With GGA-PBE, we obtain for the neutral H interstitial (Hᵢ) in zinc-blende GaN in F4̄3m, #216 (32-site supercell, μ_Ga at the Ga-rich limit) an E_f of 2.64 eV.